Computed values

- cubic boron arsenide, Fe interstitial (Fe$_{\mathrm{i}}$), charge state +1, 3 unpaired electrons: PBEsol (remark: its small supercell probably lowers the symmetry; rough, as its electronic state depends on the k-points) 6th shortest Fe–As interatomic distance 2.51 angstrom